DFT results

DFT (PBEsol) predicts that Sr₄PtO₆ [R-3c] (uniaxial ε_[1-100] = +2%, ε⊥ = 0) (remark: doubtful) has an average electron effective mass of 2.32 m₀.
WC gives ordered AlP₀.₅Sb₀.₅ [R3m] (uniaxial strain ∥ [0001]: -2%) an average electron effective mass of 0.15 m₀.
DFT (PBEsol) gives SiO2 [Pna21] (+3.6% uniaxial strain along [001], other dimensions held) an average electron effective mass of 0.54 m₀. Experimentally, SiO2 (amorphous) has an electron mass of 0.5 m_e (film, tunnelling effective mass, thermally grown thin oxide, Fowler-Nordheim tunnelling).
DFT (r2SCAN) gives ordered Hf₀.₅Zr₀.₅GeO₄ [C2/m] an average electron effective mass of 0.36 m₀.
DFT (PBEsol) predicts that HfGeSi2O8 [Cmm2] has an average electron effective mass of 0.43 m₀.
DFT (PBE) gives ordered Ba₀.₅Ca₀.₅ZrO₃ [P4/mmm] (at 6 gigapascals) an average electron effective mass of 0.50 m₀.
AM05 predicts that TiSiO₄ [F-43m] (initial structure: F-43m) has an average electron effective mass of 3.65 m₀.
GLLB-SC gives ordered Cd₀.₅Zn₀.₅SiS₃ [R3] an average electron effective mass of 0.64 m₀.
DFT (PBEsol) gives B1 PbS an average electron effective mass of 0.14 m₀. Measurements on it find an electron mass of 0.16 m_e (300 K, n-type, 1-17e17 cm-3, apparent Faraday mass assuming spherical energy surfaces, Faraday rotation).
DFT (PBE) gives Cu₂PbO₂ [C2/c] (under +4.5% shear between [100] and [010]) an average electron effective mass of 0.44 m₀.
DFT (PBE) gives PbNb2O6 [R3] (+1.5% biaxial strain in the (0001) plane) (remark: doubtful) an average electron effective mass of 4.00 m₀.
DFT (PBE) gives YScGaN₃ [P3m1] an average electron effective mass of 0.37 m₀.
DFT (PBEsol) gives WO₃ [P4/nmm] ((100) in-plane biaxial strain of -1%) (remark: doubtful) an average electron effective mass of 0.24 m₀. In experiments on unstrained WO3 (P21/c), the electron mass is 0.9 m_e (298 K, approximate value).
DFT (r2SCAN) predicts that Ba₂AlTaO₆ [Fm-3m] has an average electron effective mass of 0.92 m₀.
DFT (PBEsol) predicts that 2H-SiC [P63mc] (-0.8% biaxial strain in the (10-10) plane) has an average electron effective mass of 0.35 m₀. In the lab, unstrained SiC (phase not stated) shows an electron mass of 0.6 m_e (mean value).
MS2 gives BAl₂AsSb₂ [P3m1] an average electron effective mass of 0.17 m₀.